B2GP-PLYP-D3(BJ)//ωB97X-D3(BJ) run on gas-phase dissociative ionization e⁻ + P(OEt)3 → P(OEt)2⁺ + OEt + 2 e⁻ (remark: not checked against measurements; a structure keeps a stray imaginary mode) finished: reaction threshold energy from thermochemistry at 0 K = 10.08 eV